First-principles data

formula & symmetry & theory & formation energy [eV per atom] \\
\hline
tetragonal TaMoRu5Co intermetallic & I4mm, No. 107 & SevenNet-0 (machine-learned potential) & -0.1 \\